* Ti6Cr2C3N5 (P1), neutral C vacancy (site 1 of 3), 32-atom cell, from the pure elements: vdW-DF2 (remark: doubtful: it includes the strain energy of another functional's geometry) defect formation energy 0.9 eV
* AlNiCoRu (I-4m2, #119), neutral Ni on the Ru site, 32 atoms per supercell, pure elements as reference: r²SCAN defect formation energy -0.1 eV
* LaZnRhGe2 (I-4m2), neutral Rh vacancy, 25-atom cell, from the pure elements: SG4 (remark: doubtful: it includes the strain energy of another functional's geometry) defect formation energy 1.5 eV
* MnHf6As2 (P31m, #157), neutral Mn on the Hf site (14-fold site), 27 atoms per supercell, pure elements as reference: MACE-MPA-0 (machine-learned potential) defect formation energy 0.7 eV
* CuEuSb (P63/mmc, #194), neutral Cu on the Sb site, 24 atoms per supercell, pure elements as reference: GGA-PBEsol defect formation energy 2.5 eV
* Sr5Ge2Sb (Fmmm, #69), neutral Sr-site vacancy (9-fold site), 32 atoms per supercell, pure elements as reference: r²SCAN+SOC (remark: doubtful: it includes the strain energy of another functional's geometry) defect formation energy 1.7 eV
* RhRuNbSc (F-43m, #216), neutral Sc on the Ru site, 32 atoms per supercell, pure elements as reference: GGA-PBEsol defect formation energy 1.6 eV
* HfTi3CN3 (Pm-3m, #221), neutral N self-interstitial, 32 atoms per supercell, pure elements as reference: GGA-PBEsol defect formation energy 2.8 eV
* CsGeBrI2 (P1, #1), neutral Ge-site vacancy, 30 atoms per supercell, pure elements as reference: r²SCAN (remark: doubtful: it includes the strain energy of another functional's geometry) defect formation energy 0.7 eV
* SnCsSb (C2/m, #12), neutral Sn-site vacancy, 36 atoms per supercell, pure elements as reference: r²SCAN+SOC (remark: doubtful: it includes the strain energy of another functional's geometry) defect formation energy 0.7 eV
* Bi5ZnSr8 (I-4, #82), neutral Sr self-interstitial, 28 atoms per supercell, pure elements as reference: HSE (remark: doubtful: it includes the strain energy of another functional's geometry) defect formation energy 1.4 eV
* In4P2AsSb (P-4m2, #115), neutral P on the Sb site, 32 atoms per supercell, pure elements as reference: HSE defect formation energy -0.3 eV